SCAN+rVV10 gives neutral interstitial Pt in Pt₃SrP (C2/m) (30-atom supercell, referenced to the pure elements) (remark: doubtful: it includes the strain energy of another functional's geometry) a formation energy of 0.55 eV.

HSE06 hybrid DFT predicts that Ru incorporated on the Ir sublattice in IrCs₃O₄ (I4/mmm) (1 out of 4) (remark: doubtful) has a calculated widest gap near the Fermi level of 1.374 eV.

DFT-LDA predicts that a neutral Sn vacancy defect (next to 6 S) in SnHfS₂Te₂ (P3m1) (periodic cell with 36 atoms) has a density of states within about 0.4 eV of the Fermi level of 0.644 states/eV per atom.

HSE06 hybrid DFT gives the Ru₅Mo₃(112̄0) surface (P6̄m2) (thickness t = 6.8 Å) a calculated band gap of 0.00 eV.

GGA-PBEsol gives Se incorporated on the O sublattice (site 2 of 2) in AuPO₄ (gold(III) phosphate) (C2/c) (Se doping level: 12.5%) (remark: doubtful) a lattice constant c of 7.634 Å.

DFT-LDA predicts that a neutral P vacancy defect (site 2 of 5) in SbP₅ (Cm) (Sb-rich environment, 60 atoms per supercell) (remark: doubtful: it includes the strain energy of another functional's geometry) has a formation energy of 1.32 eV.

r2SCAN meta-GGA gives a neutral Cu vacancy defect in CuAsO₄ (C2/c) (36-atom supercell, referenced to the pure elements) a formation energy of 6.59 eV.

DFT-LDA gives Sn substituting for Al in YSc2AlO6 (R3) (1 in 4) (remark: doubtful: it includes the strain energy of another functional's geometry) a substitution energy of 5.35 eV.

GGA-PBEsol predicts that a slab model of the (100) surface of Al₃IrLa (ca. 9 Å thick, outermost aluminum exchanged for indium) has a calculated band gap of 0.00 eV.

GGA-PBEsol gives neutral interstitial Nb in Au₂MnNb (P4/mmm) (periodic cell with 32 atoms) (remark: doubtful) a largest shift of a host atom of 2.544 Å.

GGA-PBEsol predicts that a neutral S vacancy defect (site 3 of 3) in wurtzstannite MnCu₂GeS₄ (periodic cell with 32 atoms) has a net spin moment of the cell of 20 μB and a largest spin moment on one atom of 4.077 μB.

PET-MAD-S 1.6 (machine-learned potential) predicts that a neutral Al vacancy defect in AlTi₃O (Cmcm) (30-atom supercell, referenced to the pure elements) has a formation energy of 2.80 eV.